With r²SCAN, we obtain for NbFeSn4 [#125] a crystal density of 8.16 g cm⁻³, a cohesive energy of 3.93 eV per atom and a total DOS at the Fermi energy of 0.692 per eV per atom.

Calculations on MgZnBeO3 [#36] with r²SCAN yield an average volume per atom of 8.7 A^3/atom.

Calculations on MoMn3AlAs4 [#40] with r2SCAN+rVV10 yield a max. atomic moment of 3.75 μB, a magnetization of 0.70 T, a magnitude of the spin polarization at the Fermi level of 12 % and a magnetic energy difference ΔE = E_other − E_FM (lowest-energy other order) of 24 meV per magnetic atom.

Calculations on Cu4O [C2/m] with r²SCAN yield an average volume per atom of 12.3 A^3/atom.